Computed values

Formula; Symmetry; Theory; Energy of formation [eV/atom]
VGe; #198; r²SCAN; -0.26